tetragonal BaTiO3 in P4mm, ε_[001] = -3%, uniaxial by DFT-LDA => CBM effective mass 0.59 m_e; vs measured: unstrained BaTiO3 (P4mm): electron mass = 6.5 m_e